Simulation summary

amorphous Ga-Zn-O with Ga:Zn = 1:1, Zn atom (bonded to 3 O; 2.98 Å from the defect) at an O vacancy (charge +2; the missing O was bonded to 2 Ga and 1 Zn; nearest metals Ga at 3.0 Å, Zn at 3.0 Å, Ga at 3.0 Å, Ga at 3.0 Å and Ga at 3.7 Å) by LAK on r²SCAN geometries (remark: such values missed their lab check; a learned potential made the glass; includes a lasting rearrangement of the glass) => electric quadrupole interaction constant C_Q(⁶⁷Zn) 45.1 MHz
amorphous Ga-Zn oxide (Ga:Zn = 1:2), Zn atom (bonded to 4 O; 3.59 Å from the defect) at interstitial H (charge -1; as a hydroxyl; nearest metals Zn at 2.4 Å, Zn at 2.5 Å, Zn at 2.6 Å, Zn at 2.6 Å and Ga at 3.2 Å) by DFT (r2SCAN) (remark: such values missed their lab check; a learned potential made the glass; metals trap two of the electrons, and in HSE06 such forms are almost never as stable as charge +1; includes a lasting rearrangement of the glass) => electric quadrupole interaction constant C_Q(⁶⁷Zn) -48.4 MHz, EFG asymmetry parameter η 0.33
amorphous In-Zn oxide (In:Zn = 1:2), Zn atom (bonded to 5 O; 3.60 Å from the defect) at interstitial H (charge +1; as a hydroxyl; nearest metals Zn at 2.5 Å, Zn at 2.5 Å, Zn at 2.7 Å, Zn at 2.7 Å and In at 2.8 Å) by LAK on r²SCAN geometries (remark: such values missed their lab check; a learned potential made the glass) => electric quadrupole interaction constant C_Q(⁶⁷Zn) -13.5 MHz
amorphous Ga-Zn-O with Ga:Zn = 1:5, Zn atom (bonded to 4 O; 3.19 Å from the defect) at an O vacancy holding two H (charge 0; as two H on metals; the missing O was bonded to 1 Ga and 3 Zn; nearest metals Ga at 1.8 Å, Zn at 2.0 Å, Zn at 2.7 Å, Zn at 2.8 Å and Zn at 3.1 Å) by DFT (r2SCAN) (remark: such values missed their lab check; a learned potential made the glass) => electric quadrupole interaction constant C_Q(⁶⁷Zn) 16.3 MHz, EFG asymmetry parameter η 0.84